O$_{4}$Ru in C2/c, #15, +2% biaxial strain in the (001) plane by evGW0@PBEsol -> theoretical VBM–CBM gap 5.31 eV
CaF$_{6}$Sn in Fm$\bar{3}$m, #225 by vdW-DF-C09 -> theoretical smallest valence-to-conduction band gap at the same k-point 5.095 eV
CrFe2Ni9 in P4/mmm by optB88-vdW -> total magnetic moment per atom 1.01 μ_B/atom
InGa4P3Sb2 in Imm2 by PBEsol0 -> theoretical VBM–CBM gap 1.32 eV
MoRh in Cmmm, #65 by PBEsol -> ΔH$_{f}$ -0.12 eV/atom
Au$_{4}$RhSc$_{5}$ in P4/mmm, #123 by PET-OMat-S (machine-learned potential) -> volume per atom 19.1 Å3/atom
C8H6O2 in P21/c by r²SCAN+D3(BJ) -> average O-site bond length (2 nearest neighbors) 1.365 Å
Hf$_{5}$Se$_{9}$Te in P3m1, #156, -2% biaxial strain in the (0001) plane by TM -> near-Fermi-level density of states (DOS, window half-width ≈ 0.4 eV) 0.150 states/eV per atom
Ga5Sb3As2 in C2 by HSE06 -> theoretical smallest valence-to-conduction band gap at the same k-point 0.887 eV, median optical transition energy E$_{med}$ 3.932 eV
CrMgRu2Zn in Pmmn, #59, under biaxial strain of +2.25% in the (100) plane by SevenNet-0 (machine-learned potential) -> volume per atom 14.4 Å3/atom
TiAg in P4/mmm by rev-vdW-DF2 -> bulk modulus B 120 GPa
Cs2SiF6 in Fm-3m, +1% biaxial strain in the (111) plane by PBEsol -> energy difference ΔE with respect to the unstrained lattice 0.361 meV atom⁻¹, average in-plane normal stress (+ tensile, − compressive) 0.265 GPa
C$_{4}$H$_{7}$BrINTe$_{2}$ in Cc, #9 by PBE0-1/3 -> theoretical VBM–CBM gap 4.01 eV
CV in P$\bar{6}$m2, #187 by MACE-MPA-0 (machine-learned potential) -> bulk modulus B 305 GPa
tetragonal tungsten bronze K$_{2}$LaNb$_{5}$O$_{15}$ in P4/mbm, #127, -3.6% biaxial strain in the (001) plane by HSE06 -> effective mass of electrons 0.71 mₑ
C$_{6}$H$_{5}$BrN$_{2}$ in P$\bar{1}$, #2, at 4 GPa by r²SCAN+D3(BJ) (remark: doubtful: the cell isn't fully relaxed) -> theoretical smallest valence-to-conduction band gap at the same k-point 1.950 eV
AgS$_{2}$Y in C2/m, #12 by PET-OMAD-S (machine-learned potential) (remark: without LO-TO splitting) -> top zone-centre optical mode 311 1/cm
Cl$_{4}$Cs$_{2}$F$_{2}$Mn in I4/mmm, #139 by HSE06 -> theoretical VBM–CBM gap 2.00 eV
Rb$_{3}$SeTaTe$_{3}$ in R3m, #160 by PBEsol -> lowest zone-center optical phonon frequency (negative if imaginary) 36.01 1/cm, mean electronic dielectric constant ε$_{∞}$ 4.866, mean long-wavelength refractive index 2.206
Ir7In in Fm-3m by PBEsol -> volume per atom 14.6 Å3/atom
Al$_{6}$IrNi$_{4}$Pt in I4mm, #107 by optB88-vdW -> near-Fermi-level density of states (DOS, window half-width ≈ 0.4 eV) 0.435 states/eV per atom
In$_{2}$N$_{5}$Sc$_{2}$Y in R3m, #160, +0.75% uniaxial strain along [0001] by r2SCAN -> average transverse strain -0.145 %
O$_{6}$P$_{4}$S in P2$_{1}$/c, #14, at 1 GPa by PET-OMat-S+D3(BJ) (machine-learned potential) -> volume per atom 15.0 Å3/atom
HfN$_{4}$Ti$_{2}$Zr in R3m, #160 by PET-OMat-S (machine-learned potential) -> bulk modulus B 253 GPa